Crystal	Space group	System	Theory	Remark	Result
Si3N4(0001) (β phase) covered by NH2 at 6.0 per nm² and NH at 6.0 per nm²	-	etch step (*N)2(*NH)SiF + HCl(g) → (*N)(*NH)SiClF + *NH (HCl breaking the Si-N back bond (to *N)), 1.50 nm^2 surface supercell	transition-state theory on ωB97M-V//r²SCAN+rVV10	r2SCAN+rVV10 missed its lab check on barriers; a higher saddle may lie on the way; the saddle covers only a later part of the step	log10 of the rate of crossing the barrier in s⁻¹ (from the gas at 1 Torr, per free site, 250 °C) -14.0; log10 of the rate of crossing the barrier in s⁻¹ (from the gas at 1 Torr, per free site, 600 °C) -7.4; log10 of the rate constant of crossing the barrier in s⁻¹ (from the adsorbed state, 25 °C) -30.3; log10 of the rate constant of crossing the barrier in s⁻¹ (from the adsorbed state, 250 °C) -11.7; log10 of the rate constant of crossing the barrier in s⁻¹ (from the adsorbed state, 600 °C) -1.8
the aqueous cleavage of the Si-Si bond of SiH2-Si on an edge of a ten-atom cage cut from silicon and capped with H, as on a (100) face (a cluster model of silicon) by water (helped by NH3)	-	3 further explicit waters, etchant at 1 mol/L, direct path with no adduct	ωB97M-V/SMD//B3LYP-D4	this method missed its lab check	Gibbs energy barrier at 25 °C (largest rise from the reactants or any minimum reached first) 74.1 kJ/mol; log10 of the Eyring rate per bond in s⁻¹ (25 °C, 1 mol/L of etchant) -0.2; log10 of the second-order Eyring rate constant per bond in L mol⁻¹ s⁻¹ (25 °C, dilute limit) -0.2
NiSi (nickel monosilicide)	Pnma, No. 62	Bi_Si	r2SCAN	not checked against measurements	solution energy (against bulk Bi and bulk Si) 2.99 eV
ZnInGaO4 (indium gallium zinc oxide)	R3m, No. 160	Na_In, 1 × 10²⁰ neutral defects per cm³, ordered configuration, averaged over crystal directions	PBEsol (partly with r²SCAN force constants) + T-matrix and Boltzmann transport	the same calculation in r2SCAN missed its lab check; the real, disordered material conducts heat much less well	lattice thermal conductivity at 300 K (with only the defect's mass change) 21.2 W/(m K); lattice thermal conductivity at 300 K (with only the defect's force-constant change) 14.6 W/(m K)
bare Ge(100), with buckled dimers (p(2×2))	-	reaction WF6 → WF5* + F* (dissociative adsorption), 1.28 nm² cell	HSE06-D3(BJ)//r²SCAN+rVV10	r2SCAN+rVV10 missed its lab check on barriers; a lower path may exist; the saddle covers only part of the step	activation barrier (from the adsorbed state) 0.18 eV; transition-state energy (relative to the separated reactants) -0.41 eV; reverse barrier (largest rise from a minimum to a saddle) 0.34 eV; overall barrier (largest rise from any state to a later one) 0.18 eV
clean (2 × 1) Si(001) surface	-	band of the symmetric Si-Cl stretch of Cl bonded to Si (mixed with the motion of the slab's own bonds; Si-Si stretch of Si bonded to three Cl and Si; the lower in wavenumber of 2 such; one mode per cell) at the reacting site after the step SiHCl3(g) → SiCl3* + H* (at the two atoms of one dimer (bare Si and bare Si)), supercell cross-section 2.4 nm²	r²SCAN+rVV10	the product may have lower forms; less sure, as it couples to atoms that were held	harmonic wavenumber 375 cm-1; harmonic wavenumber with D in place of H 373 cm-1
bond-breaking step Si(CH3)2(CHCH2)* → Si(CH3)(CHCH2)* + CH3* on the Al/Cu-terminated (101) slab of θ-CuAl2	-	-	harmonic transition-state theory on rev-vdW-DF2	this method missed its lab check on barriers; the surface itself rearranges	log10 of the backward rate constant in s⁻¹ (300 °C, per site at unit coverages) 7.6
the reaction Ni(CO)4* → Ni(CO)3* + CO* on Al/Ni-terminated NiAl(110) precovered with 4.3 CO per nm²	-	0.94 nm² cell	harmonic transition-state theory on optB88-vdW//rev-vdW-DF2	the same calculation in rev-vdW-DF2 missed its lab check on clean surfaces' barriers; any barrier to entering the layer is left out; may be too fast, as any rise to the separated fragments isn't counted	log10 of the reaction probability per collision from the gas (300 °C, if the layer doesn't block it) 0.0